Calculated properties

compound & case & method & remark & Ga 1s binding energy shift without final-state effects, relative to the Ga average in the defect-free film [eV] & initial-state chemical shift of the Ga 1s XPS binding energy from the same atom's defect-free value [eV] \\
\hline
amorphous In-Ga oxide (In:Ga = 1:5) & Ga atom (bonded to 4 O; to 5 O without the defect; 3.87 Å from the defect) at an O vacancy (charge +2; the missing O was bonded to 3 Ga; nearest metals Ga at 2.1 Å, Ga at 2.5 Å, Ga at 2.8 Å, Ga at 3.1 Å and Ga at 3.2 Å) & DFT (r2SCAN) & not checked against measurements; a learned potential made the glass; without the cell's charged background, about 0.2 eV higher per unit of positive charge; with the core hole its sign may differ & 0.07 & -0.01 \\
amorphous Ga-Zn-O with Ga:Zn = 5:1 & Ga atom (with a share of the trapped electrons; neighbours O at 1.92, 1.92, 1.93 and 2.33 Å; nearest metal Ga at 2.41 Å; 1.76 Å from the defect) at an O vacancy (charge 0; the missing O was bonded to 3 Ga and 1 Zn; nearest metals Ga at 1.4 Å, Ga at 1.8 Å, Zn at 2.6 Å, Ga at 2.8 Å and Ga at 3.5 Å) & DFT (r2SCAN) & not checked against measurements; a learned potential made the glass; includes a lasting rearrangement of the glass; with the core hole its sign may differ & -0.22 & -0.31 \\
Ga$_2$O$_3$ in the amorphous phase & Ga atom (neighbours O at 1.85, 1.87, 1.90 and 1.95 Å; nearest metal Ga at 2.85 Å; 2.15 Å from the defect) at an O vacancy (charge +2; the missing O was bonded to 3 Ga; nearest metals Ga at 2.1 Å, Ga at 2.1 Å, Ga at 2.2 Å, Ga at 3.1 Å and Ga at 3.1 Å) & DFT (r2SCAN) & not checked against measurements; a learned potential made the glass; without the cell's charged background, about 0.2 eV higher per unit of positive charge; with the core hole its sign may differ & 0.79 & 0.95 \\
amorphous In-Ga-O with In:Ga = 1:2 & Ga atom (bonded to 4 O; 3.10 Å from the defect) at an O vacancy (charge +2; the missing O was bonded to 3 Ga; nearest metals Ga at 1.9 Å, Ga at 2.1 Å, Ga at 2.4 Å, Ga at 3.1 Å and In at 3.3 Å) & DFT (r2SCAN) & not checked against measurements; a learned potential made the glass; without the cell's charged background, about 0.2 eV higher per unit of positive charge; with the core hole its sign may differ & 0.09 & 0.11 \\